DFT results

Mg5PdAl (P4/mmm), Sn substituting for Mg (14-fold site), 1 in 20 by BEEF-vdW (remark: doubtful: it includes the strain energy of another functional's geometry) => substitution energy 0.16 eV
stannite Cu2CdSiTe4 (I-42m, #121), Bi atom occupying a Cu lattice site, 1 in 8 by r2SCAN+D4 (remark: doubtful: it includes the strain energy of another functional's geometry) => substitution energy 2.98 eV
intermetallic MoNiCu2 (P4mm, #99), Pt atom occupying a Ni lattice site, 1 in 8 by r2SCAN meta-GGA => substitution energy -0.54 eV
MgCu2SiS4 (Pmn21), Sb substituting for Si, 1 in 4 by HSE06 hybrid DFT => substitution energy 2.92 eV
Ca2Pd6Sb (C2/m), Au substituting for Pd (10-fold site), 1 in 24 by r2SCAN meta-GGA => substitution energy 0.12 eV
strontium tantalum oxide (SrTa4O11) (P6322, #182), Ag atom occupying a Ta lattice site (site 1 of 2), 1 in 8 by r2SCAN+D3(BJ) => substitution energy 13.80 eV
M'-YTaO4 (P2/c), In substituting for Ta, 1 in 4 by HSE06 hybrid DFT (remark: doubtful: it includes the strain energy of another functional's geometry) => substitution energy 9.55 eV
titanium tungsten nitride (Ti2W3N5) (P-6m2, #187), C atom occupying a N lattice site (site 2 of 3), 1 in 20 by HSE06 hybrid DFT => substitution energy 0.75 eV
SnC2O4 (C2/c, #15), Si atom occupying a C lattice site, 1 in 12 by DFT-LDA (remark: doubtful: it includes the strain energy of another functional's geometry) => substitution energy -1.72 eV
ordered Ba0.5Sr0.25Ca0.25 (P4/mmm, #123), Y atom occupying a Sr lattice site, 1 in 8 by MACE-MPA-0 (machine-learned potential) => substitution energy 0.65 eV
Sc4GeTe3 (Cmmm, #65), I atom occupying a Te lattice site (site 2 of 2), 1 in 12 by r2SCAN-L (remark: doubtful: it includes the strain energy of another functional's geometry) => substitution energy 1.20 eV
ordered Cd0.375Zn0.625Te (P1, #1), As atom occupying a Te lattice site (site 7 of 8), 1 in 16 by N12 (remark: doubtful: it includes the strain energy of another functional's geometry) => substitution energy 1.28 eV
CuGePSe (R3m, #160), As atom occupying a Se lattice site, 1 in 13 by vdW-DF3-opt2 (remark: doubtful: it includes the strain energy of another functional's geometry) => substitution energy 0.85 eV
intermetallic Sr2CaPt4Ga3 (C222, #21), Co atom occupying a Pt lattice site (site 3 of 3), 1 in 12 by r2SCAN meta-GGA => substitution energy 2.92 eV
molybdenum nitride (MoN) (P63/mmc, #194), Pb atom occupying a Mo lattice site (site 2 of 2), 1 in 16 by r2SCAN meta-GGA => substitution energy 6.44 eV
Al3B3As4Sb2 (P3m1, #156), P atom occupying an As lattice site (site 2 of 4), 1 in 12 by DFT-LDA (remark: doubtful: it includes the strain energy of another functional's geometry) => substitution energy -0.01 eV
calcium iridium oxide (Ca5Ir3O12) (P-62m, #189), Pb atom occupying an Ir lattice site, 1 in 6 by HSE06 hybrid DFT => substitution energy 0.15 eV
quartz-type GeO2, Te atom occupying a Ge lattice site, 1 in 9 by DFT (PBEsol) (remark: doubtful: two programs disagree under PBEsol) => substitution energy 2.78 eV
LiScC2O6 (R-3, #148), Ge atom occupying a C lattice site, 1 in 8 by r2SCAN+D3(BJ) => substitution energy 0.98 eV
Sb4AsTe7 (P-3m1, #164), P atom occupying an As lattice site, 1 in 4 by r2SCAN+D3(BJ) => substitution energy 0.53 eV
TaOCl2Br (C2/m), Te substituting for Cl (2-fold site), 1 in 12 by optB88-vdW (remark: doubtful: it includes the strain energy of another functional's geometry) => substitution energy 2.93 eV
Cu3AsSSe3 (Cm, #8), Ge atom occupying an As lattice site, 1 in 4 by DFT-LDA (remark: doubtful: it includes the strain energy of another functional's geometry) => substitution energy -1.03 eV
Al2Ti2GeO9 (C2/m, #12), P atom occupying an O lattice site (site 3 of 7), 1 in 18 by r2SCAN+D3(BJ) => substitution energy 4.89 eV
manganese cobalt silicide (Mn3Co4Si) (I4/mmm, #139), Ni atom occupying a Mn lattice site (site 1 of 2), 1 in 12 by vdW-DF2 (remark: doubtful: it includes the strain energy of another functional's geometry) => substitution energy 0.53 eV